bare TiN(100) surface versus an amorphous SiO2 surface with 4.1 OH per nm², initial uptake of (benzene)(1,3-cyclohexadiene)ruthenium after the inhibitor acetylacetone (enol) (100 Pa; a full layer wherever it stays), precursor at 10 Pa by transition-state theory on optB88-vdW//r²SCAN+rVV10 (no better than guessing on published processes) (remark: r2SCAN+rVV10 missed its lab check on sticking probabilities; first steps on ideal surfaces, not a film's selectivity; one patch of a glass that a learned potential made; the limits are for a further step that takes 1 s or no time; the slab has a lower form; this approach missed its lab check on selectivity; uptake on SiO2 may be too low; uptake on TiN(100) may be too low) -> lower limit of log10 of the uptake rate on TiN(100) over that on SiO2 (150 °C) -61.0, lower limit of log10 of the uptake rate on TiN(100) over that on SiO2 (250 °C) -49.7, lower limit of log10 of the uptake rate on TiN(100) over that on SiO2 (350 °C) -41.7, upper limit of log10 of the uptake rate on TiN(100) over that on SiO2 (150 °C) -59.9, upper limit of log10 of the uptake rate on TiN(100) over that on SiO2 (250 °C) -45.8, upper limit of log10 of the uptake rate on TiN(100) over that on SiO2 (350 °C) -36.1